DFT results

formula, space group, system, theory, remark, result, measured
Sn₅SeTe₄, R-3m, "(11-20) facet, d_slab = 8.8 Å", DFT-r2SCAN, doubtful: it includes the strain energy of another functional's geometry, surface energy γ 0.23 J m⁻², -
rock salt silver chloride, Fm-3m, "(001) facet, d_slab = 14.0 Å", DFT-PBE, -, EA 4.50 eV, AgCl (Fm-3m): electron affinity = 3 eV
Pb₂Si₄C₅Ge, Pm, -, DFT-PBE, -, density of states N(E) averaged over approximately EF ± 0.4 eV 0.146 states/eV per atom, -
tetragonal Ba122, -, "(100) facet, d_slab = 5.9 Å", DFT-PBEsol, -, magnetic moment per atom 0.71 μB per atom, -
AlCu, -, "slab model of the (11-20) surface, approx. thickness 10 Å, In instead of the outermost Al", LDA+SOC, -, density of states N(E) averaged over approximately EF ± 0.2 eV 0.386 states/eV per atom, -
cubic Ag2O, Pn-3m, -, DFT-PBE, -, K0 70 GPa, -
In₃TeSeS, P3m1, -, DFT-PBE, doubtful: it includes the strain energy of another functional's geometry, formation energy per atom -0.40 eV/atom, -
CsLuS2, R-3m, -, DFT-r2SCAN, -, calculated electronic band gap 2.43 eV, -
RuRhCoAl₃, Amm2, "neutral vacancy on the Al sublattice (V_Al) (next to 2 Co, 4 Rh and 2 Ru), 24-site supercell, all Δμ = 0 relative to the elemental phases", DFT-PBEsol, -, formation enthalpy 4.22 eV, -
HfPtSe₂Te₂, P3m1, "neutral vacancy on the Pt sublattice (V_Pt), 24-site supercell, all Δμ = 0 relative to the elemental phases", r²SCAN+rVV10, doubtful: it includes the strain energy of another functional's geometry, formation enthalpy 3.47 eV, -
ferric oxide, R-3c, "(10-11) facet, d_slab = 5.8 Å", DFT-PBEsol, -, surface energy γ 1.69 J m⁻², "Fe2O3 (haematite, R-3c): mean surface energy = 1.357 J/m² (surface free energy in vacuo)"
Mg₃AlBS₆, Pmn2₁, -, PBE+D3(BJ), doubtful, effective mass of electrons 1.56 m₀, -
PTaC₂, P3m1, "nanosheet, thickness 1 layer", PBE+D3(BJ), -, ⟨dNN⟩ 1.950 Å; separation of the outermost nuclei along the surface normal 9.315 Å; a-axis lattice constant 3.134 Å, -
beta-tin, -, -, DFT-PBEsol, -, density of states N(E) averaged over approximately EF ± 0.2 eV 0.501 states/eV per atom; Fermi-surface average of vF 12.38 10⁵ m/s, -
Ga₈Se₅TeS₂, -, nanosheet, DFT-r2SCAN, -, ⟨dNN⟩ 2.422 Å; separation of the outermost nuclei along the surface normal 5.150 Å; a-axis lattice constant 3.767 Å; unit-cell edge length b 13.00 Å; average distance from S to its 3 nearest neighbors 2.357 Å; average distance from Te to its 3 nearest neighbors 2.627 Å, -
3C-SiC, F-43m, "B substituting for Si, 1 in 16", DFT-r2SCAN, -, ΔE_sub 2.61 eV, -
CdSiBi₂, I-42d, "(110) facet, d_slab = 9.2 Å", PET-OMat-S+D3(BJ) (machine-learned potential), -, surface energy γ 0.43 J m⁻², -
WMoS₃Te, P3m1, "S-site Br (Br_S) (site 2 of 3), 1 in every 12, with +3% equibiaxial strain parallel to (0001) in the ordered crystal's frame", PBE+D3(BJ), -, ΔE_sub 1.57 eV, -
rutile TiO2, P42/mnm, "(001) surface, 4.4 Å film", DFT-PBEsol, -, EA 3.99 eV, "TiO2 (rutile, P42/mnm): electron affinity = 3.9 eV (approximate)"
rucklidgeite (PbBi₂Te₄), -, "nanosheet, thickness 1 layer", r²SCAN+rVV10, -, ⟨dNN⟩ 3.124 Å; separation of the outermost nuclei along the surface normal 11.34 Å; a-axis lattice constant 4.423 Å, -
TiSn3S7Se, -, sheet, DFT-PBEsol, doubtful, IP 6.44 eV, -
Sc₂TaNbO₈, C222, -, MACE-MPA-0 (machine-learned potential), -, cell volume per atom 13.6 A^3/atom, -
WMoTe₄, P-6m2, "Mo-site Sc (Sc_Mo), 1 in every 4 substituted", r²SCAN+rVV10, "doubtful: the moment doesn't fit the electron count, so bands are partly filled on this k-mesh", total spin magnetic moment of the cell 2.881 Bohr magnetons; largest local spin magnetic moment μ_spin 0.762 Bohr magnetons, -
Mg₂Sn₂As₃, R3m, -, PET-OMAD-S (machine-learned potential), -, formation energy per atom -0.23 eV/atom, -
monoclinic GaAlO₃, C2/m, "(100) facet, d_slab = 17.5 Å", DFT-PBEsol, -, IP 6.84 eV, -
SnCuO2, P4mm, "sheet, 1 layer", vdW-DF-cx, doubtful, cleavage energy 0.52 J m⁻², -
TiFe₂Ni₃O₈, C2/m, -, DFT-PBEsol, doubtful, average distance from Fe to its 6 nearest neighbors 1.921 Å; average distance from Ti to its 6 nearest neighbors 1.974 Å, -
gallium arsenide, P-3m1, "neutral vacancy on the As sublattice (V_As), periodic cell with 36 atoms", DFT-PBE, -, mean outward NN displacement Δr around the defect 0.308 Å; largest host-atom relaxation distance 0.321 Å, -
TiSnSe₄, P2/m, -, PBE+D3(BJ), -, mean interlayer d-spacing 5.860 Å, -
Sc2Si3N4O3, P-421m, -, DFT-r2SCAN, doubtful: it includes the strain energy of another functional's geometry, formation energy per atom -2.21 eV/atom, -
WMoSi₄, P4/mmm, "(110) facet, d_slab = 4.6 Å", DFT-PBE, -, density of states N(E) averaged over approximately EF ± 0.2 eV 0.713 states/eV per atom, -
zirconium nitride bromide, -, "Br-site S (S_Br) in a sheet, dopant: S, 25%", DFT-PBEsol, doubtful, work function φ 6.03 eV, -